First-principles data

Compound  Symmetry  expt.  Functional  E_form [eV per atom]
lithium bismuth selenide (LiBiSe2)  Fd-3m  -  r2SCAN meta-GGA  -0.8
sodium indium antimonide (NaInSb4)  Pnma  -  r2SCAN meta-GGA  -0.2
osmium aluminum germanide (Os3Al3Ge2)  P4/mmm  -  r2SCAN meta-GGA  -0.3
perovskite CaMoO3  -  formation enthalpy -2.57 eV/atom (298 K)  r2SCAN meta-GGA  -2.6
NaAg3Si2O6  Pca2_1  -  r²SCAN+rVV10  -1.8
MgHfTe2Br2  P-3m1  -  r²SCAN+D4  -1.3
Ba2MgIrO6  Fm-3m  -  r2SCAN meta-GGA  -2.3
lanthanum zinc niobium nitride (LaZn2NbN4)  P3_121  -  r2SCAN meta-GGA  -0.9
HfCoAl2  Cmcm  -  r2SCAN meta-GGA  -0.5
BaTeF6  Cm  -  r²SCAN+rVV10  -3.0
BeScAlTiO6  Pna2_1  -  r2SCAN meta-GGA  -3.3
Cs3Bi2NbV2O12  Cc  -  r2SCAN meta-GGA  -2.3